DFT results

According to r²SCAN+rVV10, a surface Hf atom (bonded to 4 O and 2 F, and to F of the adsorbate; 1.0 Å below the adsorbate-free surface's top heavy atom) beside intact adsorbed SiF4 on surface-fluorinated monoclinic HfO$_{2}$(001) bearing 7.6 bridging fluorine atoms per square nanometer (coverage 0.95 per nm²) (remark: one of several forms of this termination; the surface is metastable, as it has a lower form; at best metastable, as a reacted form is lower) has a minimum bond distance r$_{min}$(Hf–O) of 2.02 angstrom, a longest Hf–O bond length of 2.27 angstrom, a minimum bond distance r$_{min}$(Hf–F) of 2.07 angstrom, a longest Hf–F bond length of 2.12 angstrom and a bond length between surface Hf and adsorbate F of 2.23 angstrom.